DFT results

We ran r2SCAN+rVV10 on W₃Te₂Se₄ [C2/c] and found that its volume is 23 Å³ per atom.

We ran r²SCAN on C15 Pt₂Pr and found that its density is 14.92 g/cm³, its energy above competing phases is -56 meV/atom and its states at Fermi level is 0.26 per eV per atom.

When the (0001) facet of SnCu₃Tl₂O₆ [P3̄m1] is calculated with r2SCAN+U+rVV10, the ionization energy is 5.0 eV.

When Cs2Mg3Te4 [Ibam] is calculated with r2SCAN+rVV10, the density is 4.19 g/cm³, the energy above competing phases is -55 meV/atom and the cohesive energy is 3.12 eV/atom.

We ran r²SCAN on Ni₂La₂Se [R3̄m] (remark: the magnetic order is undecided) and found that its largest atomic moment is 0.24 μB, its magnetisation is 0.03 T, its size of the spin polarisation at Fermi level is 46 % and its lead of parallel spins over the best other order is 0.0 meV per magnetic atom.

We ran r²SCAN on the (0001) facet of Li₁₂Ge₂S₅ [R3̄m] and found that its surface energy is 0.4 J/m².

When the (101̄1) facet of CoMn₃As₄ [P3̄m1] is calculated with r²SCAN, the surface energy is 1.0 J/m².

We ran RPBE on Co₁₁Fe₇ [Cmmm] (compare: mixture) and found that its volume in RPBE is 11.73 Å³ per atom, its formation energy in RPBE is -0.032 eV per atom and its largest moment on an atom in RPBE is 2.84 μB.

We ran r²SCAN on RbScAl4CTeSe5 [Cm] and found that its bulk modulus is 67 GPa.

When Si10C10F [P-3m1] is calculated with HSE06, the theoretical least direct gap is 3.78 eV.

We ran r2SCAN+rVV10 on the (110) facet of RuBa₆Po₂ [Fm3̄m] and found that its surface energy is 0.3 J/m².

When Ga₅AgSe₈ [P1] is calculated with r2SCAN+rVV10, the formation energy is -0.6 eV per atom.

We ran r²SCAN on Mg₁₁Sc₄Si [P6̄m2] and found that its bulk modulus is 45 GPa.

We ran r²SCAN on the (001) facet of Sn₂Zn₇MgPb₂O₈ [P1] (remark: on the ZnO side of (001), O next to Zn, H to O and Zn) and found that its barrier to splitting adsorbed H2O in r2SCAN is 0.23 eV and its transition-state energy for splitting H2O in r2SCAN is -0.39 eV.

We ran HSE06 on I-Cu2MoS4 [I-42m] and found that its theoretical least direct gap is 2.25 eV and its theoretical band gap with spin-orbit coupling is 1.89 eV.

When Mn₂Sc [Cmcm] is calculated with r²SCAN, the bulk modulus is 66 GPa.